First-principles data

The Feᵢ defect in sapphire (Al₂O₃) (charge +3, spin 1/2, about Ci symmetry, nucleus: Al with 6 O at 1.80 to 2.10 Å, 2.85 Å from the atom with the most spin, mean of 2 alike, the higher in isotropic coupling's size of 2 such) was studied in r²SCAN on HSE06 geometries, where its quadrupole coupling eQVzz/h of ²⁷Al equals -2.92 MHz and its net spin on the atom (in its Voronoi cell) equals 0.002 electrons.
Within PBEsol on HSE06 geometries, the Cᵢ defect in AlN (charge +3, spin 1/2, about C3v symmetry, nucleus: Al with 4 N at 1.87 to 1.92 Å, 3.94 Å from the atom with the most spin, mean of 3 alike) (remark: this charge is never the stable one; a lower, rearranged state exists) is found to have a quadrupole coupling eQVzz/h of ²⁷Al of 3.85 MHz and a net spin on the atom (in its Voronoi cell) of 0.002 electrons.